Calculated properties

According to PET-OMat-S (machine-learned potential), LiLaVAs2 in Pmmm (+1.2% biaxial strain in the (100) plane) has an energy relative to the unstrained cell of 2.001 meV/atom and a mean in-plane stress, positive in tension of 1.325 GPa.
At the PET-OMat-S (machine-learned potential) level, NbWTi2O8 in Pm (-1.5% biaxial strain in the (001) plane, other dimensions held) shows an energy relative to the unstrained cell of 7.460 meV/atom and a mean in-plane stress, positive in tension of -7.071 GPa.
According to PET-OMat-S (machine-learned potential), WTiO4 in Cmmm (+2.25% shear strain between [100] and [010]) (remark: doubtful: it relaxed to a cell whose proportions differ from the given one's by over 8%) has an energy relative to the unstrained cell of 0.729 meV/atom and a shear stress of 0.894 GPa.
At the optB88-vdW level, CsRbCu2Hf2N4 in I-42m (+1.5% biaxial strain in the (001) plane, other dimensions held) shows an energy relative to the unstrained cell of 5.931 meV/atom and a mean in-plane stress, positive in tension of 3.186 GPa.